Computed values

Crystal & Functional & Remark & Result \\
\hline
a single Mo adatom on Mo(110) with Si in a quarter of its top layer & transition-state theory on PBEsol with r2SCAN+rVV10's prefactor & not checked against measurements; the added element's arrangement is assumed; the prefactor is assumed, and may be tenfold off & k$_{ex}$ per path, adatom ↔ surface atom (T = 25 °C) 0.057 s⁻¹; k$_{ex}$ per path, adatom ↔ surface atom (T = 100 °C) 34 s⁻¹; k$_{ex}$ per path, adatom ↔ surface atom (T = 250 °C) 50000 s⁻¹; k$_{ex}$ per path, adatom ↔ surface atom (T = 400 °C) 2.9e+06 s⁻¹ \\
isolated Mo adatom on Cu(100) with 25% Ga in the top layer & transition-state theory on r2SCAN+rVV10 & not checked against measurements; the adatom is metastable, as it's lower once it enters or rearranges the surface; the added element's arrangement is assumed; the prefactor is assumed, and may be tenfold off & k$_{ex}$ per path, adatom ↔ surface atom (T = 25 °C) 130 s⁻¹; k$_{ex}$ per path, adatom ↔ surface atom (T = 100 °C) 15000 s⁻¹; k$_{ex}$ per path, adatom ↔ surface atom (T = 250 °C) 3.5e+06 s⁻¹; k$_{ex}$ per path, adatom ↔ surface atom (T = 400 °C) 7e+07 s⁻¹ \\
molybdenum adatom on aluminum (110) & transition-state theory on PBEsol with r2SCAN+rVV10's prefactor & the same calculation in r2SCAN+rVV10 missed its lab check on barriers; the adatom is metastable, as it's lower once it enters or rearranges the surface; the prefactor is assumed, and may be tenfold off; only a scale, as the barrier is under 3 kT & k$_{ex}$ per path, adatom ↔ surface atom (T = 250 °C) 4.8e+11 s⁻¹; k$_{ex}$ per path, adatom ↔ surface atom (T = 400 °C) 8e+11 s⁻¹ \\
adsorbed Cu monomer on two Cu monolayers grown pseudomorphically on Ru(0001) & transition-state theory on PBEsol with r2SCAN+rVV10's prefactor & not checked against measurements; the added element's arrangement is assumed; the prefactor is assumed, and may be tenfold off & k$_{ex}$ per path, adatom ↔ surface atom (T = 25 °C) 52000 s⁻¹; k$_{ex}$ per path, adatom ↔ surface atom (T = 100 °C) 1.8e+06 s⁻¹; k$_{ex}$ per path, adatom ↔ surface atom (T = 250 °C) 1e+08 s⁻¹; k$_{ex}$ per path, adatom ↔ surface atom (T = 400 °C) 9.4e+08 s⁻¹ \\
isolated Mo adatom on W(110) with 25% Cu in the top layer & transition-state theory on r2SCAN+rVV10 & not checked against measurements; the added element's arrangement is assumed; the prefactor is assumed, and may be tenfold off & k$_{ex}$ per path, adatom ↔ surface atom (T = 25 °C) 3.2e-07 s⁻¹; k$_{ex}$ per path, adatom ↔ surface atom (T = 100 °C) 0.0019 s⁻¹; k$_{ex}$ per path, adatom ↔ surface atom (T = 250 °C) 40 s⁻¹; k$_{ex}$ per path, adatom ↔ surface atom (T = 400 °C) 9900 s⁻¹ \\
isolated Ru adatom on Co(0001) with 25% Ag in the top layer & transition-state theory on r2SCAN+rVV10 with RPBE's prefactor & not checked against measurements; the added element's arrangement is assumed; the prefactor is assumed, and may be tenfold off & k$_{ex}$ per path, adatom ↔ surface atom (T = 25 °C) 1.5e-11 s⁻¹; k$_{ex}$ per path, adatom ↔ surface atom (T = 100 °C) 7.3e-07 s⁻¹; k$_{ex}$ per path, adatom ↔ surface atom (T = 250 °C) 0.16 s⁻¹; k$_{ex}$ per path, adatom ↔ surface atom (T = 400 °C) 150 s⁻¹ \\
silicon adatom on titanium (0001) & transition-state theory on PBEsol & the same calculation in r2SCAN+rVV10 missed its lab check on barriers; the search for paths was incomplete; a saddle lies slightly off the traced path; the program warned about an electronic state; the prefactor is assumed, and may be tenfold off & k$_{ex}$ per path, adatom ↔ surface atom (T = 25 °C) 39000 s⁻¹; k$_{ex}$ per path, adatom ↔ surface atom (T = 100 °C) 1.7e+06 s⁻¹; k$_{ex}$ per path, adatom ↔ surface atom (T = 250 °C) 1.3e+08 s⁻¹; k$_{ex}$ per path, adatom ↔ surface atom (T = 400 °C) 1.4e+09 s⁻¹ \\
a single Mo adatom on Ta(110) with Pb in a quarter of its top layer & transition-state theory on RPBE with r2SCAN+rVV10's prefactor & not checked against measurements; the adatom is metastable, as it's lower once it enters or rearranges the surface; the added element's arrangement is assumed; the prefactor is assumed, and may be tenfold off & k$_{ex}$ per path, adatom ↔ surface atom (T = 25 °C) 760 s⁻¹; k$_{ex}$ per path, adatom ↔ surface atom (T = 100 °C) 66000 s⁻¹; k$_{ex}$ per path, adatom ↔ surface atom (T = 250 °C) 1.1e+07 s⁻¹; k$_{ex}$ per path, adatom ↔ surface atom (T = 400 °C) 1.8e+08 s⁻¹ \\
Ir self-adatom on Ir(111) with 25 at.% Pd in the outermost layer & transition-state theory on r2SCAN+rVV10 & not checked against measurements; the added element's arrangement is assumed; the prefactor is assumed, and may be tenfold off & k$_{ex}$ per path, adatom ↔ surface atom (T = 25 °C) 5.1e-13 s⁻¹; k$_{ex}$ per path, adatom ↔ surface atom (T = 100 °C) 4.9e-08 s⁻¹; k$_{ex}$ per path, adatom ↔ surface atom (T = 250 °C) 0.023 s⁻¹; k$_{ex}$ per path, adatom ↔ surface atom (T = 400 °C) 33 s⁻¹ \\